When a surface Ga atom (bonded to 5 O; 1.8 Å below the surface's top heavy atom) of amorphous InGaZnO4 with 6.9 OH per nm² is calculated with HSE06 ΔSCF on r2SCAN+rVV10 geometries (remark: its lab check passed, but had no case like this; one small patch, and a learned potential made the glass; the surface is metastable, as it has a lower form), the ΔE_B(Ga 2p3/2) relative to the substrate line is 0.57 eV.